Calculated properties

1. (100)-oriented Ag₂F₅ surface in C2/c, monoclinic, film thickness 13.5 Å: rev-vdW-DF2 calculated band gap Eg 0.00 eV
2. Ca2Pb2Te3S in I4/mmm: MS0 directional harmonic mean hole mass ⟨1/mh*⟩⁻¹ 0.110 mₑ
3. Ba2TiMoO6 in I4/mmm, neutral Ba vacancy, 30-atom cell, from the pure elements: r2SCAN formation energy E_f 4.73 eV
4. BaZnS2O8 in P-3: HSE06 calculated maximum gap around the Fermi energy 7.258 eV, calculated occupied-unoccupied gap 7.258 eV
5. barium indate in Pmm2, orthorhombic, Cd substitutional on In (Cd_{In}) (6-fold site), 12.5% Cd substitution: r2SCAN length of lattice vector a 4.112 Å, cell length b 8.705 Å, c lattice constant 4.231 Å, ⟨d⟩ from the doped site to its 6 NNs 2.231 Å, relative change in volume per atom 0.212 %
6. ordered Sc₂Si₀.₅Ge₁.₅O₇ in P1, triclinic: PBEsol V/N 12.0 Å^3/atom
7. Th₃Pt₄ in R-3, rhombohedral, neutral Pt-site vacancy (V_{Pt}) (site 2 of 3), Th-rich limit, 28-atom supercell: HSE06 (remark: doubtful: it includes the strain energy of another functional's geometry) formation energy E_f -0.32 eV
8. silver thioarsenate in Pmn2₁, orthorhombic: revTPSS (remark: doubtful: it includes the strain energy of another functional's geometry) ΔHf 0.02 eV atom⁻¹
9. BaLa₂RuO₆ in R-3, rhombohedral, neutral Ba on the La site (Ba_{La}), relative to the pure elements, supercell of 40 atoms: MACE-MPA-0 (machine-learned potential) formation energy E_f 1.89 eV
10. MgTiZn₆ in P4/mmm, tetragonal, Cd substitutional on Mg (Cd_{Mg}), 1 in every 4 substituted: HSE06 (remark: doubtful: it relaxed to a cell whose proportions differ from the given one's by over 8%) electronic density of states near the Fermi level (within about 0.4 eV) 0.327 states/eV per atom
11. ordered Sn₀.₂₅Ge₀.₇₅Se₀.₅Te₀.₅ in Cm, monoclinic: PBEsol length of lattice vector a 7.126 Å, cell length b 4.109 Å, c lattice constant 13.94 Å, mass density 6.191 g/cm^3, average nearest-neighbor distance 2.801 Å, mean separation ⟨d⟩ between selenium and its 6 closest neighbors 2.873 Å
12. Ta3W3Mo in Cm, neutral Mo vacancy, 28-atom cell: BEEF-vdW electronic density of states near the Fermi level (within about 0.4 eV) 0.763 states/eV per atom
13. (101)-oriented body-centered tetragonal tin surface in I4/mmm, tetragonal, film thickness 12.8 Å: r2SCAN+SOC calculated band gap Eg 0.00 eV; vs measured: bulk Sn (α, Fd-3m): band gap = 0.0 eV (0 K)
14. TaMoSi in P-62m, hexagonal, Re substitutional on Mo (Re_{Mo}), 1 in every 9 substituted: PBEsol substitution energy E_sub -0.20 eV
15. GeSSe, As substitutional on Se (As_{Se}) in a sheet, 12.5% As substitution: r2SCAN (remark: doubtful) electron work function 4.06 eV
16. RuCo4Ni in Amm2, (010) surface, 3.8 Å film: PBEsol surface energy σ 2.98 J m-2